Within scalar-relativistic r2SCAN, a free pair of neutral chlorine and hafnium atoms (lowest electronic state found, classical scattering by the repulsive part of the potential, Cl striking Hf at rest, by laboratory energy) (remark: not checked against measurements) is found to have a Sn(E = 120 eV) of 137 eV Å², a Sn(E = 360 eV) of 252 eV Å², a Sn(E = 1199 eV) of 444 eV Å² and a Sn(E = 3596 eV) of 688 eV Å².
Boron on the silicon site (BSi) in HfO4Si (space group I41/amd) (charge 0, spin 1/2, about Cs symmetry, nucleus: O with 1 B at 1.63 Å and 2 Hf at 2.30 to 2.37 Å, with the most spin) was studied in DFT-HSE06, where its p-projected spin magnetization within the atom's PAW sphere equals 0.685 electrons.
The reaction [C4H10O3P]* + Mo(CO)6 → [C4H10O3P]Mo(CO)5* + CO at a full inhibitor layer of butylphosphonic acid (bound by BuPO3H2 + OH* → PC4H10O3* + H2O; 5.4 per nm²), less one molecule per cell, on amorphous Al2O3 surface bearing 7.2 OH groups per nm² (1.11 nm² cell, gas at 10 Pa) was studied in transition-state theory on optB88-vdW//r2SCAN+rVV10 (remark: not checked against measurements; no saddle was found; one patch of a glass that a learned potential made; the products lie above the transition state; the reference layer relaxed to a lower form; the slab has a lower form; with estimated vibrations), where its log10 of the reactive sticking probability at 250 °C equals -15.4.
Within r2SCAN+rVV10, the reaction H* + H* → H2(g) (recombinative desorption) at neighbouring atoms of two dimers in one row (Ge-H and Ge-H) on H-terminated Ge(001)-(2×1) with a single Sn atom as the dimer partner of the first atom (2.56 nm² cell) (remark: this method missed its lab check on barriers) is found to have a ΔE‡ of 1.67 eV and a reverse barrier height with respect to the products in their adsorbed state of 0.15 eV.